We ran r2SCAN meta-GGA on an O atom (bonded to 1 Ga and 2 Zn; to 1 In, 1 Ga and 2 Zn without the defect; 2.53 Å from the defect) at interstitial H (charge +1; as a hydroxyl; nearest metals Ga at 2.4 Å, Zn at 2.5 Å, In at 2.7 Å, Ga at 2.8 Å and In at 3.1 Å) in amorphous form of InGaZnO4 (remark: such values missed their lab check; a learned potential made the glass) and found that its quadrupole coupling C_Q of ¹⁷O is -3.41 MHz and its field-gradient asymmetry η is 0.30.